{"compound": "T′-La2CuO4", "space_group": "I4/mmm, #139", "system": "(100)-plane biaxial strain: -0.8%", "method": "GGA-PBEsol", "electronic density of states near the Fermi level (within about 0.2 eV) [states/eV per atom]": 0.133, "strain energy [meV/atom]": 1.311, "average in-plane normal stress (+ tensile, − compressive) [GPa]": -1.684}
{"compound": "NbPtSSe3", "space_group": "P3m1", "method": "r²SCAN+SOC", "electronic density of states near the Fermi level (within about 0.2 eV) [states/eV per atom]": 0.424}
{"compound": "MoRu2Al6", "space_group": "Fmmm, #69", "system": "(001)-plane biaxial strain: -0.5%", "method": "GGA-PBEsol", "electronic density of states near the Fermi level (within about 0.2 eV) [states/eV per atom]": 0.688, "strain energy [meV/atom]": 0.678, "average in-plane normal stress (+ tensile, − compressive) [GPa]": -1.556}
{"compound": "Sn4HgSeTe4", "space_group": "I4mm", "method": "r²SCAN", "electronic density of states near the Fermi level (within about 0.2 eV) [states/eV per atom]": 0.254}
{"compound": "1T-NbS2", "system": "+2% strain along [11-20], no Poisson relaxation", "method": "MVS", "electronic density of states near the Fermi level (within about 0.2 eV) [states/eV per atom]": 0.634, "mean Fermi speed [10⁵ m/s]": 4.367}
{"compound": "Ti3GaC", "space_group": "Pm-3m, #221", "method": "DFT-LDA", "electronic density of states near the Fermi level (within about 0.2 eV) [states/eV per atom]": 0.633}
{"compound": "ζ′-Au5Sn", "system": "(11-20)-plane biaxial strain: -4.5%", "method": "TPSS", "electronic density of states near the Fermi level (within about 0.2 eV) [states/eV per atom]": 0.294}
{"compound": "Ta3Ag", "space_group": "Cmmm", "system": "at 8 GPa", "method": "r²SCAN", "electronic density of states near the Fermi level (within about 0.2 eV) [states/eV per atom]": 0.750, "mean Fermi speed [10⁵ m/s]": 4.269}
{"compound": "V3GaC", "space_group": "Pm-3m", "method": "r²SCAN+SOC", "electronic density of states near the Fermi level (within about 0.2 eV) [states/eV per atom]": 0.757, "highest spin moment of any atom [μB]": 0.976, "maximum absolute local orbital moment [μB]": 0.020}
{"compound": "TaFe2B4", "space_group": "Immm", "method": "r²SCAN", "electronic density of states near the Fermi level (within about 0.2 eV) [states/eV per atom]": 0.366, "spin polarization ratio near the Fermi energy [%]": -49.02, "highest spin moment of any atom [μB]": 1.340}
{"compound": "Ti2Rh", "space_group": "I4/mmm", "system": "at 10 GPa", "method": "GGA-PBEsol", "electronic density of states near the Fermi level (within about 0.2 eV) [states/eV per atom]": 0.426, "mean Fermi speed [10⁵ m/s]": 4.595}
{"compound": "CoPtAuAgSn4", "space_group": "Cm, #8", "method": "HISS", "electronic density of states near the Fermi level (within about 0.2 eV) [states/eV per atom]": 0.340}
{"compound": "TiVB2", "space_group": "Pmc2_1, #26", "system": "at p = 15 GPa", "method": "DFT-LDA", "electronic density of states near the Fermi level (within about 0.2 eV) [states/eV per atom]": 0.415}
{"compound": "ordered Hf0.5Zr0.5Ag4", "space_group": "C2/m, #12", "method": "DFT-LDA", "electronic density of states near the Fermi level (within about 0.2 eV) [states/eV per atom]": 0.426}
{"compound": "Ce4CuIn3", "space_group": "P4/mmm, #123", "method": "optPBE-vdW", "electronic density of states near the Fermi level (within about 0.2 eV) [states/eV per atom]": 2.985}
{"compound": "WGeO4", "space_group": "P4/mmm, #123", "system": "at p = 12 GPa", "method": "r²SCAN", "electronic density of states near the Fermi level (within about 0.2 eV) [states/eV per atom]": 0.514}